DFT results

With transition-state theory on HSE06-D3(BJ)//r2SCAN+rVV10, we obtain for the reaction Mo(CO)6 → MoC6O6(NH2)* (in which the surface's Si-N bond parts, with what it took from the surface in brackets) at a full inhibitor layer of 2,2,6,6-tetramethyl-3,5-heptanedione (enol) (bound by Hthd + NH2* → C11H19O2* + NH3; 1.7 per nm²), less one molecule per cell, on amorphous Si3N4, surface groups: 4.3 NH2/nm² + 4.3 NH/nm² (1.16 nm² surface unit cell, gas-phase pressure of 10 Pa) (remark: not checked against measurements; its edge-sharing tetrahedra may be unusually reactive; one patch of a glass that a learned potential made; the product can fall back, so it assumes a further step that takes 1 s; the reference layer relaxed to a lower form; the slab has a lower form; with estimated vibrations) a log10 of the net rate per site in s⁻¹, ignoring competing reactions (150 °C) of -11.3, a log10 of the net rate per site in s⁻¹, ignoring competing reactions (250 °C) of -9.2 and a log10 of the net rate per site in s⁻¹, ignoring competing reactions (350 °C) of -8.6. With transition-state theory on rev-vdW-DF2//r2SCAN+rVV10, we obtain for the reaction EtSH → SEt* + H* (by S-H scission, on the surface's metal atoms; EtSH = ethanethiol) on clean TiN(100) surface (1.16 nm² surface unit cell, gas-phase pressure of 10 Pa) (remark: this method missed its lab check on sticking probabilities; a structure isn't fully relaxed; assumes that the H is carried off) a log10 of the net rate per site in s⁻¹, ignoring competing reactions (150 °C) of 2.6, a log10 of the net rate per site in s⁻¹, ignoring competing reactions (250 °C) of 2.3, a log10 of the net rate per site in s⁻¹, ignoring competing reactions (350 °C) of 2.0 and a log10 of the net rate per site in s⁻¹, ignoring competing reactions (450 °C) of 1.9. Calculations on the reaction HfCp(NMe2)3 → C11H22HfN3* + H* (by C-H scission; HfCp(NMe2)3 = (cyclopentadienyl)tris(dimethylamido)hafnium) at a full inhibitor layer of HCOOH (bound by HCOOH → CHO2* + ½ H2; 6.7 per nm²) on clean copper (111) surface (1.48 nm² surface unit cell, gas-phase pressure of 10 Pa) with transition-state theory on optB88-vdW//r2SCAN+rVV10 (remark: not checked against measurements; an unconfirmed saddle; assumes that the H is carried off; the inhibitors move aside, over an unknown barrier; with estimated vibrations) yield a log10 of the net rate per site in s⁻¹, ignoring competing reactions (150 °C) of 3.5, a log10 of the net rate per site in s⁻¹, ignoring competing reactions (250 °C) of 2.5 and a log10 of the net rate per site in s⁻¹, ignoring competing reactions (350 °C) of 1.7. With transition-state theory on r2SCAN+rVV10, we obtain for the reaction Ru(EtCp)2 → C14H17Ru* + H* (by C-H scission; Ru(EtCp)2 = bis(ethylcyclopentadienyl)ruthenium) at a full inhibitor layer of bis(dimethylamino)dimethylsilane (bound by SiMe2(NMe2)2 → SiC4H12N* + C2H6N*; 1.3 per nm²), less one molecule per cell, on clean tungsten (110) surface (1.48 nm² surface unit cell, gas-phase pressure of 10 Pa) (remark: not checked against measurements; assumes that the H is carried off; with estimated vibrations) a log10 of the net rate per site in s⁻¹, ignoring competing reactions (150 °C) of 4.2, a log10 of the net rate per site in s⁻¹, ignoring competing reactions (250 °C) of 4.1 and a log10 of the net rate per site in s⁻¹, ignoring competing reactions (350 °C) of 4.1. Calculations on the reaction Mo(CO)6 → Mo(CO)5* + CO at a full inhibitor layer of (dimethylamino)dimethyl(octyl)silane (bound by SiMe2(nOct)(NMe2) + H* → SiC10H23* + C2H7N; 2.7 per nm²) on amorphous Al2O3 with 7.2 OH/nm² (1.11 nm² surface unit cell, gas-phase pressure of 10 Pa) with transition-state theory on HSE06-D3(BJ)//r2SCAN+rVV10 (remark: not checked against measurements; from a constrained structure, not a true saddle; one patch of a glass that a learned potential made; the final products' energy is unknown; the slab has a lower form; with estimated vibrations) yield a log10 of the net rate per site in s⁻¹, ignoring competing reactions (150 °C) of -72.8, a log10 of the net rate per site in s⁻¹, ignoring competing reactions (250 °C) of -58.9 and a log10 of the net rate per site in s⁻¹, ignoring competing reactions (350 °C) of -49.5. Calculations on the reaction SiH3Me → SiH2Me* + H* (opening one of the surface's Si-Si bonds; SiH3Me = methylsilane) on Si(110), with one H on each top Si atom (1.25 nm² cell, gas at 10 Pa) with transition-state theory on ωB97M-V//r2SCAN+rVV10 (remark: r2SCAN+rVV10 missed its lab check on sticking probabilities; the product can fall back, so it assumes a further step that takes 1 s; with estimated vibrations) yield a log10 of the net rate per site in s⁻¹, ignoring competing reactions (150 °C) of -31.0, a log10 of the net rate per site in s⁻¹, ignoring competing reactions (250 °C) of -24.8, a log10 of the net rate per site in s⁻¹, ignoring competing reactions (350 °C) of -20.6 and a log10 of the net rate per site in s⁻¹, ignoring competing reactions (450 °C) of -17.9. Calculations on the reaction O-H* + HfCp(NMe2)3 → O-Hf(C5H5)(NMe2)2* + HNMe2 (HfCp(NMe2)3 = (cyclopentadienyl)tris(dimethylamido)hafnium) at a full inhibitor layer of butylphosphonic acid (bound by BuPO3H2 + OH* → PC4H10O3* + H2O; 3.3 per nm²), less one molecule per cell, on amorphous HfO2 with 6.7 OH per nm² (1.19 nm² cell, gas at 10 Pa) with transition-state theory on r2SCAN+rVV10 (remark: not checked against measurements; from a constrained structure, not a true saddle; one patch of a glass that a learned potential made; with estimated vibrations) yield a log10 of the net rate per site in s⁻¹, ignoring competing reactions (150 °C) of 4.1, a log10 of the net rate per site in s⁻¹, ignoring competing reactions (250 °C) of 2.6 and a log10 of the net rate per site in s⁻¹, ignoring competing reactions (350 °C) of 1.0. Calculations on the reaction Mo(C6H6)(C6H6·H)* + H2 → Mo(C6H6·H)(H2)* + C6H6 (with further changes of bonds, with the co-reactant's H-H bond parted) on amorphous SiO2 with 4.1 OH per nm², carrying the product of O-H* + Mo(C6H6)2 → O-Mo(C6H6)(C6H6·H)* (1.45 nm² surface unit cell, gas-phase pressure of 10 Pa) with transition-state theory on rev-vdW-DF2//r2SCAN+rVV10 (remark: not checked against measurements; a lower path may exist; from a constrained structure, not a true saddle; one patch of a glass that a learned potential made; other bonds change too; the precursor's own reaction is doubtful; the slab has a lower form; with estimated vibrations) yield a log10 of the net rate per site in s⁻¹, ignoring competing reactions (150 °C) of -10.8, a log10 of the net rate per site in s⁻¹, ignoring competing reactions (250 °C) of -8.0, a log10 of the net rate per site in s⁻¹, ignoring competing reactions (350 °C) of -6.2 and a log10 of the net rate per site in s⁻¹, ignoring competing reactions (450 °C) of -4.8.